Computed values

compound  space group  case  method  remark  result
SiOCH model surface of methylated a-SiO2 (2.8 Si-CH3/nm², 1.4 OH/nm²)  -  Mo(C6H6)2 adsorbed, cell footprint 1.45 nm²  transition-state theory on HSE06-D3(BJ)//r2SCAN+rVV10  not checked against measurements; a structure isn't fully relaxed; one patch of a glass that a learned potential made; the slab may have a lower form  Arrhenius parameter E_a of molecular desorption at 250 °C 0.70 eV; base-10 logarithm of the rate constant for desorption of the intact molecule in s⁻¹ at 150 °C 8.2; base-10 logarithm of the rate constant for desorption of the intact molecule in s⁻¹ at 250 °C 9.8; base-10 logarithm of the rate constant for desorption of the intact molecule in s⁻¹ at 350 °C 10.9; base-10 logarithm of the rate constant for desorption of the intact molecule in s⁻¹ at 450 °C 11.7
amorphous InGaZnO4 bearing 6.9 OH groups per square nanometer  -  In atom (bonded to 2 O of the surface) of intact adsorbed InCp, coverage 0.86 × 10¹⁴ cm⁻²  r2SCAN ΔSCF on r2SCAN+rVV10 geometries  its lab check passed, but had no case like this; one small patch, and a learned potential made the glass; the surface is metastable, as it has a lower form; partly dissociated, with a bond stretched by over 18%  In 3d5/2 core-level shift with respect to the substrate line 0.57 eV; In 3d5/2 BE shift from the substrate line (initial-state part only) 0.25 eV; ΔBE_final(In 3d5/2) vs. substrate peak 0.32 eV
Si(100)-(2×1), with one NH2 and one H on each dimer, and every NH2 on the same side of the row  -  reaction N-H* + Hf(NEtMe)4 → N-Hf(NEtMe)3* + HNEtMe (first ligand exchange), 1.18 nm² cell  RPBE//r2SCAN+rVV10  r2SCAN+rVV10 missed its lab check on barriers; crowded by its periodic images  forward reaction barrier from the adsorbed state 0.75 eV; transition-state energy relative to the separated reactants 1.57 eV; barrier for the back reaction of the adsorbed products 0.41 eV
ruthenium  #194  decohesion at a (0001) layer of interstitial hydrogen atoms, hydrogen sheet concentration 15.79/nm², equivalent to 1 in each primitive planar cell, neutral supercell, to be split at an interlayer distance of 2.13 Å, H in the still intact crystal  r2SCAN meta-GGA  -  H Bader charge -0.21 e; shortest H-Ru interatomic distance 1.963 angstrom; dilation normal to the plane of the sheet 0.18 angstrom
bare Cu(111) surface  -  reaction RuCp2 → C10H9Ru* + H* (by C-H scission; RuCp2 = bis(cyclopentadienyl)ruthenium) at a full inhibitor layer of ethanol (bound by EtOH → C2H5O* + ½ H2; 4.7 per nm²), less one molecule per cell,, 1.48 nm² surface unit cell, gas-phase pressure of 10 Pa  transition-state theory on optB88-vdW//r2SCAN+rVV10  not checked against measurements; an unconfirmed saddle; the inhibitors move aside, over an unknown barrier; with estimated vibrations  activation energy for reaction out of the adsorbed state from the Arrhenius equation at 250 °C 1.73 eV; log10 of the rate constant from the adsorbed state in s⁻¹ at 250 °C -3.9; lg(k_rev/s⁻¹), T = 250 °C 3.6; decadic logarithm of the reaction probability per incident molecule at 250 °C -14.0
unsupported (010) nanosheet comprising 6 cationic layers of antipolar Pbca-HfO2  -  top and bottom surfaces each with 5 H2O added per 50 Å², Miller indices of the 10.0 × 5.2 × 5.0 Å cell  r2SCAN on r2SCAN+rVV10 geometries  not checked against measurements; some molecules are loosely bound and turn easily; sensitive to the arrangement of H  absolute difference in E_vac between the top and bottom surfaces 0.00 eV
surface reaction CH3CH2C(O)CHCHCCH_ads → CH3CHC(O)CHCHCCH_ads + H_ads on single-crystal Mo(110)  -  -  rev-vdW-DF2  not checked against measurements  Δ_rE for separately adsorbed species -0.37 eV
pristine (-111) facet of m-ZrO2  -  C atom (in C3H8N; bonded to 3 H and N) of the adsorbed product of the step Hf(NEtMe)4 → Hf(NEtMe)3* + NEtMe*, coverage 0.75 × 10¹⁴ cm⁻²  PBEsol ΔSCF on r2SCAN+rVV10 geometries  its lab check passed, but had no case like this; the product may have lower forms  C 1s BE (vs. E_vac of the adsorbate-free surface, one-point calibration to experiment) 290.07 eV
vacancy-compensated Ba-doped Pca2₁ HfO2, Ba on 3.12% of cation sites and vacancies on 1.56% of O sites  -  on a (111) polar-phase template at 0% epitaxial strain, in its own energetically favored orientation, one Hf31BaO63 quasirandom configuration  r2SCAN meta-GGA  not checked against measurements  calculated band gap (counting any defect levels) 4.52 eV
zinc-blende Si0.5Ge0.5  -  P_Si–H_i center, an ordered alloy, charge 0, C3v symmetry, atom: the defect's H, with 1 P as neighbours  r2SCAN meta-GGA  may depend on the cell's size and k-points  Einstein wavenumber ν̃_E in the stiffest direction with the remaining atoms held fixed 1756 cm^-1; Einstein-oscillator wavenumber ν̃_E for one atom vibrating along its second-stiffest axis in an otherwise rigid lattice 892 cm^-1; ν̃_E (softest axis, all other atoms fixed) 887 cm^-1
Br-loss channel forming SnI⁻ in DEA to gaseous SnBrI  -  -  r2SCAN-D4//ωB97X-D3(BJ)  not checked against measurements  reaction threshold energy from thermochemistry at 0 K 1.77 eV
wurtzite GaN  P63mc  F on N's site next to a vacancy of Ga, charge 0, spin 1/2, about C1 symmetry, nucleus: Ga with 4 N at 1.94 to 1.95 Å, 4.74 Å from the atom with the most spin  PBEsol on HSE06 geometries  -  ⁶⁹Ga quadrupolar coupling constant C_Q 1.75 MHz; ∫(ρ↑ − ρ↓) dV over the atom's Voronoi cell 0.003 electrons
reactant complex of the gas-phase reaction MoH2Cp2 + Si(OSiH3)3 → MoHCp2 + SiH(OSiH3)3  -  doublet; second reactant: a molecular model of an E′ centre, which is a threefold Si with an unpaired electron; surface modeled: silica  PW6B95-D3(BJ)//ωB97X-D3(BJ)  not checked against measurements  H(298 K) − ΣH(free reactants, 298 K) -158.5 kJ mol⁻¹